Computed values

Q: What does DD-PBE0 on HSE06 geometries give for an Al-on-Hf substitution in HfZrO4 (space group Pc, monoclinic) (polar orthorhombic phase, Hf and Zr in alternate (001) planes, charge +1, spin 1, about C1 symmetry, nucleus: Zr with 7 O at 2.04 to 2.29 Å, 3.8 Å from the atom with the most spin) (remark: a lower, rearranged state exists; the isotropic part is numerically unsure by about 3 MHz; the isotropic part lacks core polarization)?
A: The isotropic ⁹¹Zr hyperfine coupling a is 3.62 MHz.

Task: estimate the r²SCAN on HSE06 geometries result for a Sn-on-Zr substitution in monoclinic ZrO2 (space group P21/c, monoclinic) (charge +1, spin 1/2, about C1 symmetry, nucleus: Zr with 7 O at 2.04 to 2.25 Å, 2.22 Å from the atom with the most spin) (remark: the isotropic part is numerically unsure by about 3 MHz; the isotropic part lacks core polarization; in a test radical the isotropic part was over 25% off the all-electron value).
Answer: isotropic ⁹¹Zr hyperfine coupling a 8.09 MHz